r²SCAN+rVV10 gives HfNbTe₄ in P3̄m1 an abs. cross section per particle volume (small sphere in water, 400–700 nm) of 18 μm²/μm³ and an abs. cross section per particle volume (small sphere in water, 700–1350 nm) of 5.3 μm²/μm³.
DFT (r2SCAN) predicts that ZrTi₂Pd₈ in C2/m has an abs. cross section per particle volume (small sphere in water, 400–700 nm) of 9.8 μm²/μm³ and an abs. cross section per particle volume (small sphere in water, 700–1350 nm) of 4.7 μm²/μm³.
DFT (r2SCAN) predicts that LaNi₆As₄ in P6̄m2 has an abs. cross section per particle volume (small sphere in water, 400–700 nm) of 15 μm²/μm³ and an abs. cross section per particle volume (small sphere in water, 700–1350 nm) of 7.3 μm²/μm³.
DFT (r2SCAN) gives LaPdO₃ in Pnma an abs. cross section per particle volume (small sphere in water, 400–700 nm) of 25 μm²/μm³ and an abs. cross section per particle volume (small sphere in water, 700–1350 nm) of 11 μm²/μm³.
DFT (r2SCAN) predicts that MgPt₄Ge₂ in P4₂/mnm has an abs. cross section per particle volume (small sphere in water, 400–700 nm) of 18 μm²/μm³ and an abs. cross section per particle volume (small sphere in water, 700–1350 nm) of 6.3 μm²/μm³.
DFT (r2SCAN) predicts that HfZrFeCu in F-43m has an abs. cross section per particle volume (small sphere in water, 400–700 nm) of 16 μm²/μm³ and an abs. cross section per particle volume (small sphere in water, 700–1350 nm) of 6.3 μm²/μm³.
DFT (r2SCAN) gives Pt2RhGe in P4/mmm an abs. cross section per particle volume (small sphere in water, 400–700 nm) of 7.3 μm²/μm³ and an abs. cross section per particle volume (small sphere in water, 700–1350 nm) of 2.2 μm²/μm³.
DFT (r2SCAN) predicts that Y₂Ni₃GaGe₄ in P4̄m2 has an abs. cross section per particle volume (small sphere in water, 400–700 nm) of 15 μm²/μm³ and an abs. cross section per particle volume (small sphere in water, 700–1350 nm) of 7.0 μm²/μm³.
DFT (r2SCAN) predicts that HfRuGe in P6̄2m has an abs. cross section per particle volume (small sphere in water, 400–700 nm) of 10 μm²/μm³ and an abs. cross section per particle volume (small sphere in water, 700–1350 nm) of 5.1 μm²/μm³.
DFT (r2SCAN) gives ScAu₄Zn₃ in P4/mmm an abs. cross section per particle volume (small sphere in water, 400–700 nm) of 19 μm²/μm³ and an abs. cross section per particle volume (small sphere in water, 700–1350 nm) of 3.3 μm²/μm³.
DFT (r2SCAN) gives Er₃Ni₇B₂ in P6₃/mmc an abs. cross section per particle volume (small sphere in water, 400–700 nm) of 16 μm²/μm³ and an abs. cross section per particle volume (small sphere in water, 700–1350 nm) of 4.2 μm²/μm³.
DFT (r2SCAN) predicts that Sr₂IrCu₃Ge₄ in P4̄m2 has an abs. cross section per particle volume (small sphere in water, 400–700 nm) of 28 μm²/μm³ and an abs. cross section per particle volume (small sphere in water, 700–1350 nm) of 4.3 μm²/μm³.